Simulation summary

When Pb4S2SeTe (P2/m) is calculated with revTPSS, the cell volume per atom is 28.8 Å^3/atom.

We ran EAM (force field) on B2 CoFe and found that its E − E(C2/m) is 7.40 meV/atom.

When ordered Al0.5Ga0.5As (P-4m2) (+1.6% biaxial strain in the (001) plane) is calculated with GFN1-xTB (tight binding), the cell volume per atom is 23.1 Å^3/atom.

When Hg3Pb2S4Se (Imm2) is calculated with PBEsol, the formation energy from the elements is -0.20 eV/atom.

We ran PBE on Pd6GeSi2 (P-6) (+1% uniaxial strain along [0001]) and found that its theoretical bandgap energy is 0.00 eV.

When CdHgPCl (Pmm2) (+2.4% biaxial strain in the (010) plane) is calculated with PBE, the wavenumber of the lowest-lying optical phonon at the Brillouin zone centre (negative if imaginary) is 50.14 cm-1.

When Mo3S5Se3Ta (P3m1) is calculated with r²SCAN+rVV10, the theoretical bandgap energy is 0.00 eV.

We ran LDA on NiAl3 (nickel trialuminide) (R-3m) and found that its theoretical bandgap energy is 0.00 eV. When NiAl3 (Pnma) is measured, the band gap is 0 eV (metallic, no gap).

We ran PBEsol on CHf6N3 (Pm) (-0.75% biaxial strain in the (100) plane) and found that its cell volume per atom is 13.6 Å^3/atom.

When an isolated sheet of BN (boron nitride) is calculated with PBE+D3(BJ), the VBM depth below vacuum is 5.92 eV.

When zinc-blende gallium(III) antimonide is calculated with PBE, the cell volume per atom is 30.0 Å^3/atom.

We ran WC on AuPt (R-3m) and found that its density of electronic states g(E) within roughly 0.2 eV on either side of the Fermi level is 0.611 states/eV per atom and its avg. Fermi velocity v_F is 6.255 10⁵ m/s.

When HfPdRuSi2 (I-4m2) (on the lattice of HfRuNiSi2) is calculated with PBEsol, the average nearest-neighbour interatomic distance is 2.398 Å and the mean distance between the palladium site and the 4 closest atoms is 2.326 Å.

When HfO2 (hafnium(IV) oxide) (P42/nmc) (+2% biaxial strain in the (001) plane) is calculated with PBEsol (remark: doubtful), the wavenumber of the lowest-lying optical phonon at the Brillouin zone centre (negative if imaginary) is -29.92 cm-1.

We ran PBEsol on NaCl-type copper monochloride (remark: doubtful) and found that its B_0 is 80 GPa. Measurements on CuCl (sphalerite, F-43m) find a bulk modulus of 39.3 GPa.

We ran PBEsol on LiSc (P4/mmm) and found that its cell volume per atom is 22.1 Å^3/atom.

We ran PW91 on Ge2Si (I4/mmm) (remark: doubtful: it includes the strain energy of another functional's geometry) and found that its E − E(Imm2) is 439.9 meV/atom.

When As2Ge2Te5 (P-3m1) (+1.6% biaxial strain in the (0001) plane) is calculated with HSE06@PBE (remark: doubtful: the step to a band edge, which was taken from another method's bands, may not hold here), the theoretical minimum vertical band gap is 0.565 eV.

When AsGa2N (P3m1) is calculated with revPBE+D3(BJ), the theoretical bandgap energy is 0.00 eV.

When ordered In0.5Ga0.5N (Pmc21) (+1.5% uniaxial strain along [010]) is calculated with GFN1-xTB (tight binding), the cell volume per atom is 15.0 Å^3/atom.

When double perovskite Ba2MgWO6 (Fm-3m) (+1.6% biaxial strain in the (001) plane, other dimensions held) is calculated with optB88-vdW, the strain-induced change in total energy is 6.320 meV/atom and the average in-plane normal stress (+ tensile, − compressive) is 4.455 GPa.

When CaPbPt3O8 (R3m) is calculated with PBE, the cell volume per atom is 14.3 Å^3/atom.

When PtCuAl (F-43m) is calculated with PET-OMat-S (machine-learned potential), the B_0 is 131 GPa.

When BiLiPtRh (F-43m) is calculated with PBEsol, the formation energy from the elements is -0.22 eV/atom.